Computed values

Mn adatom on free-standing 1L 1H-MoTe$_{2}$ with one top-face Te atom exchanged for O, transition-state structure for through-plane migration across the sheet / r2SCAN+rVV10 / deformation energy of the sheet: 3.22 eV
amorphous InGaZnO$_{4}$ generated with a cooling rate of 3 K/ps, O atom (bonded to 2 In and 2 Ga; 3.59 Å from the defect) at interstitial H (charge -1; as H on metal; nearest metals Ga at 1.7 Å, Zn at 1.9 Å, Ga at 2.4 Å, Ga at 2.6 Å and Ga at 3.2 Å) / r2SCAN (remark: not checked against measurements; a learned potential made the glass; usually not the lowest form at this charge; without the cell's charged background, about 0.2 eV higher per unit of positive charge; with the core hole its sign may differ) / O 1s XPS binding energy shift (initial-state approximation) referenced to the mean of all O sites in the defect-free film: 0.41 eV / ΔE$_{B}$(O 1s, initial state) with respect to the same site in the defect-free cell: -0.08 eV
MgO [No. 225], (V$_{O}$–V$_{O}$) defect complex, charge +1, spin 1/2, about D2h symmetry, nucleus: O with 6 Mg at 2.09 to 2.13 Å, 2.09 Å from the atom with the most spin, mean of 2 alike / r2SCAN on HSE06 geometries / eQV_zz/h at the ¹⁷O nucleus: -0.43 MHz / Voronoi atomic spin population ρ: 0.016 electrons
CH$_{3}$NC(CH$_{3}$)NCH/Cu(111) adsorption system / r2SCAN+rVV10//rev-vdW-DF2 (remark: the same calculation in rev-vdW-DF2 missed its lab check) / formation energy taking CH$_{4}$(g), NH$_{3}$(g) and H$_{2}$(g) as reference states: 5.68 eV
a-InGaZnO (In:Ga:Zn = 1:4:1), Ga atom (bonded to 6 O; 3.69 Å from the defect) at an O vacancy (charge 0; the missing O was bonded to 3 Ga; nearest metals Ga at 1.5 Å, Ga at 1.7 Å, Ga at 2.3 Å, Ga at 3.1 Å and Zn at 3.1 Å) / LAK on r2SCAN geometries (remark: such values missed their lab check; a learned potential made the glass) / C_Q(⁷¹Ga): -5.4 MHz
a-InGaZnO (In:Ga:Zn = 4:2:3), O atom (bonded to 2 In, 1 Ga and 1 Zn at 1.94 to 2.20 Å), defect-free, melt-quenched sample 4 / r2SCAN (remark: such values missed their lab check; a learned potential made the glass) / ¹⁷O quadrupolar coupling constant C_Q: 1.51 MHz / electric-field-gradient (EFG) asymmetry η: 0.53
AlN in the wurtzite structure, monodomain (0001) layer at a biaxial strain of +1% / r2SCAN (remark: not checked against measurements) / piezoelectric modulus e$_{33}$: 1.65 C/m² / piezoelectric modulus e$_{31}$: -0.52 C/m² / piezoelectric modulus e$_{15}$: -0.23 C/m² / clamped-film piezoelectric coefficient e$_{31}$,f: -1.00 C/m²
CH$_{3}$CH(CH$_{3}$)CH(CH$_{3}$)CH$_{3}$/RuSi(110) (CsCl-type, Ru/Si-terminated) / rev-vdW-DF2 (remark: this method missed its lab check on binding energies) / harmonic ΔG$_{ads}$ at 200 °C, 10 Pa: 0.60 eV / harmonic ΔG$_{ads}$ at 300 °C, 10 Pa: 0.84 eV / harmonic ΔG$_{ads}$ at 400 °C, 10 Pa: 1.09 eV
one Ni atom adsorbed on bare β-Mo$_{2}$N-type tetragonal W$_{2}$N(001) / RPBE (remark: the same calculation in r2SCAN+rVV10 missed its lab check on barriers; the adatom is metastable, as it's lower once it enters or rearranges the surface; the surface is metastable, as it has a lower form) / lowest hopping diffusion barrier: 1.037 eV / hopping diffusion barrier along the second easiest direction: 1.080 eV
gaseous Al(SH), name: (sulfanyl)aluminium / ωB97M-V//ωB97X-D3(BJ) (remark: not checked against measurements) / vertical ionisation energy (VIE): 8.58 eV / first adiabatic ionization energy: 8.56 eV / electron affinity at the fixed neutral geometry: 0.07 eV
single N-for-O substitution in an amorphous oxide with cation composition In:Ga:Zn = 2:1:3 / DD-PBE0 (remark: a learned potential made the glass; not checked against measurements, and a related check on crystals missed; a single hole may be bound too weakly) / standard deviation among sites of the thermodynamic charge transition level (+1/0): 0.33 eV / standard deviation among sites of the thermodynamic charge transition level (0/-1): 0.43 eV / RMS deviation of E(+1/0) − E$_{V}$ from its site average: 0.31 eV / RMS deviation of E(0/-1) − E$_{V}$ from its site average: 0.41 eV
aqueous complexation of [SiF$_{3}$(OH)(H$_{2}$O)] by HF to produce [SiF$_{4}$(H$_{2}$O)$_{2}$] / ωB97M-V/C-PCM//B3LYP-D4 with no outer waters (remark: not checked against measurements, and ωB97M-V/SMD's mean absolute error on binding constants is 8.1 log units) / decadic logarithm of K$_{eq}$ at 25 °C: 3.8
HfO2 [Pca21], Ru migration by the interstitial mechanism, path: the lowest for long-range travel along one line, charge +1 / PBEsol (remark: a rival form or path lies close; not checked against measurements) / ΔV$_{m}$ (> 0 if the migration barrier rises under compression): 3.7 Å3
the aqueous cleavage of the Si-O bond of Si(CH3)2(OSi(CH3)3)-OSi(CH3)3 by acid hydrolysis with H3O⁺, 3 further explicit waters, etchant at 1 mol/L, direct path with no adduct / LC-ωPBE-D3(BJ)/SMD//B3LYP-D4 (remark: this method missed its lab check; probably too high, as the hydronium must stay beside the bond) / free energy of the pre-reaction complex with respect to the isolated reactants at 25 °C: 23.7 kJ mol⁻¹ / product-complex free energy at 25 °C, referenced to the free reactants: 36.6 kJ mol⁻¹
elementary step SiH$_{3}$SiH* → SiH$_{3}$* + SiH* over the Si termination of hexagonal MoSi$_{2}$(10$\bar{1}$1) / harmonic transition-state theory on RPBE//rev-vdW-DF2 (remark: the surface itself rearranges; an earlier saddle may be higher) / log10 of the rate constant of the forward reaction in s⁻¹ at 200 °C: 9.0 / log10 of the rate constant of the forward reaction in s⁻¹ at 300 °C: 9.8 / log10 of the rate constant of the forward reaction in s⁻¹ at 400 °C: 10.3
TiN (100), bare, reaction [C4H7O]* + Ru(tmm)(CO)3 → [C4H7O]Ru(tmm)(CO)2* + CO (Ru(tmm)(CO)3 = tricarbonyl(trimethylenemethane)ruthenium) at a full inhibitor layer of butanal (bound by butanal → C4H7O* + ½ H2; 5.6 per nm²), supercell area of 1.78 nm² / rev-vdW-DF2//r2SCAN+rVV10 (remark: not checked against measurements; the separated products may be too high) / ΔE$_{rxn}$ (separated reactants → separated products): 2.52 eV
surface reaction Hacac(ads) → acac(ads) + H(ads) on Ir(111), Hacac: acetylacetone (enol), acac: acetylacetonate / RPBE//rev-vdW-DF2 (remark: not checked against measurements) / energy of reaction with all species adsorbed separately: -0.14 eV
hydroxylated monoclinic ZrO2(-111), with 4.5 bridging OH per nm², band of the symmetric C-H stretch of CH3 bonded to Si (3 modes per cell) at the reacting site after the step O-H* + SiMe3(NMe2) → O-SiMe3* + HNMe2, 1.3 nm² cell / rev-vdW-DF2 (remark: such values missed their lab check in r2SCAN+rVV10; the product may have lower forms) / mean harmonic wavenumber weighted by IR intensity: 2924 cm-1
S in place of Al at the Al$_{3}$Sc(111) / TaN(0001) (WC-type, Ta-terminated) coincidence interface, Γ = 1/0.87 atoms/nm², 1:4 interface supercell, twisted by 0°, TaN lattice strained -1.6% and -1.6% / RPBE (remark: the same calculation in r2SCAN missed its lab check; an idealized interface, with no sites tried inside the TaN; the conductor would break within itself first) / Rice-Wang change in work of separation per solute atom, solute on the Al$_{3}$Sc fracture surface (negative if embrittling): -1.41 eV
ZB GaAs, Ti$_{Ga}$, spin magnetic moments of 1 and 2 μB in charge states 0 and -1, respectively / r2SCAN (remark: one charge would lose its carrier to a band; such barriers missed their lab check, and real ones can be far lower) / height of the crossing point above the initial-state minimum in the configuration coordinate diagram, electron capture at q = 0: 0.04 eV / non-radiative electron-capture barrier by Marcus theory, starting from charge state 0: 0.04 eV
adsorbed Ni(CH$_{3}$N(CH$_{2}$)CH$_{2}$CH$_{2}$N(CH$_{3}$)CH$_{3}$) on NiAl(110) with mixed Al/Ni termination / RPBE//rev-vdW-DF2 (remark: the same calculation in rev-vdW-DF2 missed its lab check) / formation energy w.r.t. Ni(s) + CH$_{4}$(g) + NH$_{3}$(g) + H$_{2}$(g): 8.21 eV
Co(CH$_{2}$CCH$_{2}$)(CO)$_{2}$* dissociation into Co(CO)$_{2}$* and CH$_{2}$CCH$_{2}$* on Co(0001) / r2SCAN+rVV10//rev-vdW-DF2 (remark: this method puts whole depositions too far uphill; its magnetic state may differ from rev-vdW-DF2's; the program warned about an electronic state) / energy of reaction with all species adsorbed separately: 0.21 eV
MgAl$_{2}$O$_{4}$ glass, reaction Al-O + H2O → Al-OH + H-O of one molecule with one Al-O bond, at one 1.84 Å bond picked for a low transition state, with the attacked Al bonded to 5 O, and the leaving O to 2 Al and 1 Mg at angles of 94° and 141° to the bond, at the transition state / r2SCAN+rVV10 (remark: a learned potential made the glass; other bonds change too; leaves out any barrier to the bond's final parting) / wavenumber of the imaginary mode with the remaining glass immobilised: 475 cm-1 / r(Al_attacked–O_leaving): 2.01 Å / r(Al_attacked–O_molecule): 1.99 Å / separation of the migrating hydrogen from the molecule-derived oxygen: 1.15 Å / d(O_leaving–H_transferred): 1.30 Å
Cl-exchanged hydroxylated wurtzite ZnO(0001) (initially 5.6 bridging OH per nm², 3.7 OH per nm² converted to Cl), cell area 1.08 nm² / RPBE//r2SCAN+rVV10 (remark: the polar slab has an unscreened field) / vacuum level shift relative to the unmodified surface, referenced to the electrostatic potential deep in the slab: 2.25 eV
the gas-phase reaction GaMe2(iPr-amd) → GaMe2 + iPr-amd, iPr-amd: N,N'-diisopropylacetamidinato / r2SCAN-D4//PBE0-D3(BJ) (remark: not checked against measurements) / bond strength as the dissociation enthalpy at T = 298 K: 394.2 kJ mol⁻¹
a-InGaZnO (In:Ga:Zn = 4:1:1), In atom (with a share of the trapped electrons; neighbours O at 2.17, 2.24, 2.39 and 2.42 Å; nearest metal In at 3.04 Å; 3.83 Å from the defect) at interstitial H (charge -1; as a hydroxyl; nearest metals Ga at 2.4 Å, In at 2.6 Å, In at 2.7 Å, In at 2.8 Å and In at 3.2 Å) / LAK ΔSCF on r2SCAN geometries (remark: not checked against measurements; a learned potential made the glass; metals trap two of the electrons, and in HSE06 such forms are almost never as stable as charge +1; includes a lasting rearrangement of the glass; without the cell's charged background, about 0.2 eV higher per unit of positive charge) / ΔE$_{B}$(In 3d) with respect to the pristine-film In average: -0.22 eV
clean bixbyite In$_{2}$O$_{3}$(111), reaction In* + MoF6(g) → [1 Mo in In's place, with 3 F adsorbed]* + InF3(g) at a top In atom (originally bonded to 5 O), cell area 1.78 nm² / rev-vdW-DF2//r2SCAN+rVV10 (remark: not checked against measurements) / ΔE$_{rxn}$ of the conversion: -0.83 eV
added nitrogen atom in amorphous Ti$_{42}$Si$_{8}$N$_{50}$, in one cell, at the highest saddle of the easiest endless path, with nearby atoms N 1.39, Ti 2.02, Ti 2.02, Ti 2.13, Ti 2.17 Å away, without zero-point energy / r2SCAN (remark: not checked against measurements; exchange with the host's own atoms wasn't searched, and may be easier; for H in metallic glasses such barriers are mostly above the measured ones; a learned potential made the glass) / activation energy for permeation per atom relative to N$_{2}$ gas: 1.38 eV
gas-phase reaction Al(CH3)3 + Si(OH)(CH3)(OSiH3)2 → Al(OSi(CH3)(OSiH3)2)(CH3)2 + CH4, second reactant: a molecular model of a silanol beside a methyl; surface modeled: a low-k organosilicate / transition-state theory with Eckart tunneling on ωB97M-V//ωB97X-D3(BJ) (remark: not checked against measurements; overstated, as the saddle lies below the reactants) / log₁₀ of the rate coefficient in cm³ molecule⁻¹ s⁻¹ at 100 °C in the high-pressure limit: -12.7 / log₁₀ of the rate coefficient in cm³ molecule⁻¹ s⁻¹ at 200 °C in the high-pressure limit: -13.4 / log₁₀ of the rate coefficient in cm³ molecule⁻¹ s⁻¹ at 300 °C in the high-pressure limit: -13.9 / log₁₀ of the rate coefficient in cm³ molecule⁻¹ s⁻¹ at 400 °C in the high-pressure limit: -14.2
bare InP(110), reaction Sb (adatom) + P (top layer) → Sb (top layer) + P (adatom) (incorporation of an adatom), simulation cell of area 1.47 nm² / rev-vdW-DF2//r2SCAN+rVV10 (remark: not checked against measurements; includes a rearrangement of the surface) / incorporation energy (negative if favourable): 0.33 eV
bare Mo(110), reaction [C4H9S]* + MoOF4 → F* + [C4H9S]MoOF3* at a full inhibitor layer of butanethiol (bound by BuSH → C4H9S* + ½ H2; 5.9 per nm²), 1.54 nm² cell, gas at 10 Pa / transition-state theory on optB88-vdW//r2SCAN+rVV10 (remark: not checked against measurements; from a constrained structure, not a true saddle; the adsorbed precursor is ionized, so this holds only at about one per cell; the top may be a constrained point on the way into the layer; with estimated vibrations) / log10 of the forward rate constant from the adsorbed state (s⁻¹) at 400 °C: 1.3
anatase TiO$_{2}$ co-doped with 1 Zn on Ti and 2 F on O sites per 8 formula units, energetically most favorable arrangement found, stress-free cell (P$\bar{4}$2m) / r2SCAN+rVV10 (remark: not checked against measurements) / ECN of Zn: 5.5 / maximum atomic displacement of Zn relative to its ideal position: 0.00 Å / maximum atomic displacement of O relative to its ideal position: 0.12 Å / maximum atomic displacement of F relative to its ideal position: 0.24 Å